DFT results

| Compound | Space group | Functional | Result |
|---|---|---|---|
| KMn8O16 | P-1 | r²SCAN+U | mean atoms-in-molecules (AIM) charge on K 0.90 e; mean atoms-in-molecules (AIM) charge on Mn 2.00 e; mean atoms-in-molecules (AIM) charge on O -1.06 e |
| tetragonal Ca₂NiGa₇ | P4̄m2 | r2SCAN | Ni 3d orbital occupancy per atom 8.9; normalized first moment of the occupied Ni 3d projected density of states about EF -1.50 eV; Ga 4s orbital occupancy per atom 1.1; normalized first moment of the occupied Ga 4s projected density of states about EF -6.89 eV; Ga 4p orbital occupancy per atom 2.4; normalized first moment of the occupied Ga 4p projected density of states about EF -3.49 eV |